{"compound": "Ag₆Cd₃Sb₄Se₉S₃", "space_group": "R3, rhombohedral", "system": "temperature: 300", "method": "DFT-HSE06", "lattice thermal cond. κ_latt ∥ c (T = 300 K, HSE06, Boltzmann eq.) [W/m·K]": 0.54}
{"compound": "V2SiSe4", "space_group": "Pnma", "system": "temperature: 300", "method": "Boltzmann equation in r2SCAN", "remark": "without scattering by spins", "directionally averaged lattice thermal conductivity κ_L at 300 K from the r2SCAN phonon BTE [W/m·K]": 7.60, "lattice thermal conductivity along the least conductive direction at 300 K (BTE, r2SCAN) [W/m·K]": 5.88, "ratio of largest to smallest principal lattice thermal conductivity at 300 K from the phonon Boltzmann equation at the r²SCAN level": 1.66}
{"compound": "Sr4YRh5Al20Si10", "space_group": "P4/m", "method": "DFT-r2SCAN", "total magnetic moment per atom [μB/atom]": 0.00}
{"compound": "HfTa₂TeO₁₀", "space_group": "I4̄m2, tetragonal", "method": "a calculation of effective masses (r2SCAN on HSE06's structure, without spin-orbit coupling)", "energy separation between the CBM and the opposite-spin conduction band edge [eV]": 0.00, "energy of the next band above the CBM at the same k-point, relative to the CBM [eV]": 1.91, "minimum VB1–VB2 splitting over states near the VBM [eV]": 0.38, "hole effective mass in the lightest direction [mₑ]": 0.86, "energy separation between the VBM and the opposite-spin valence band edge [eV]": 0.00, "energy separation to the next band at the valence band maximum [eV]": 0.47}
{"compound": "Cs₄GeTe₄", "space_group": "P4̄3n, cubic", "method": "r2SCAN+rVV10", "volume [Å³/atom]": 48.3}
{"compound": "Ag3In2O4", "space_group": "R-3m", "method": "DFT-r2SCAN", "total magnetic moment per atom [μB/atom]": 0.00}
{"compound": "Ge₂TeO₆", "space_group": "P3̄1m, trigonal", "system": "gap: G0W0", "method": "the Bethe-Salpeter equation (on r2SCAN's bands, from G0W0's gap)", "calculated optical gap (first bright exciton, based on the G₀W₀ band gap) [eV]": 3.35}
{"compound": "AgCu2AsS4", "space_group": "I-42m", "method": "r2SCAN's bands fitted to HSE06's (with spin-orbit coupling)", "band gap used in the calculation (HSE06 with spin-orbit coupling) [eV]": 1.46}
{"compound": "Sn₂TeSe", "space_group": "R3m, rhombohedral", "method": "r2SCAN+rVV10", "crystallographic density D_x [g/cc]": 6.26, "E_hull (compound itself excluded from the hull) [meV per atom]": 30, "energy of cohesion [eV/atom]": 3.39}
{"compound": "Hf₂TiIr₃BiSb₂", "space_group": "I4̄m2, tetragonal", "method": "DFT-r2SCAN", "volume [Å³/atom]": 20.7}
{"compound": "Al₂WCN₂", "space_group": "R3m, rhombohedral", "method": "r2SCAN, for the best-conducting or the mean polarisation", "lowest plasmon energy for the most conductive or the average polarisation [eV]": 1.16}
{"compound": "trirutile Cr₂TeO₆", "method": "r2SCAN+DMFT at 600 K with no U on the anions", "DMFT absorption onset (α = 5 μm⁻¹) in the insulating state [eV]": 2.4, "DMFT solar absorptance of an insulating film 200 nm thick [%]": 36, "DMFT absorption coefficient at 633 nm [per μm]": 2.8, "DMFT reflectance at 633 nm [%]": 18, "paramagnetic-phase gap from DMFT optics [eV]": 1.2}